First-principles data

RbGeIO6 (space group P312) was studied in r2SCAN, where its shear modulus equals 31 GPa and its Young's modulus equals 80 GPa. AgCdAlTe3 (space group C2221) was studied in r2SCAN+rVV10, where its computed band gap equals 1.46 eV. Sc8As4S3(001) (space group C2/m) was studied in PBEsol, where its surface energy equals 0.73 J/m2. Within r2SCAN, Co2CaB6 (space group Immm) is found to have a density of 4.69 g/cm³, an energy above competing phases of 49 meV/atom, a cohesive energy of 5.76 eV/atom and a states at Fermi level of 0.20 per eV per atom.